| compound | case | theory | remark | shortest Si-O distance from the solute [Å] | Si solute charge from Bader analysis [e] | V_Vor(Si solute) [Å3] |
|---|---|---|---|---|---|---|
| Si at the coincidence interface of Rh(111) with O-terminated α-quartz SiO2(0001) | most stable site, one solute atom per 0.81 nm², matched at 13:4 surface cells, rotated by 13.9°, SiO2 strained by -1.5% and -1.5% | r²SCAN | an idealized interface, with no sites tried inside the SiO2; a lower, rearranged form isn't counted | 1.62 | 2.52 | 10.6 |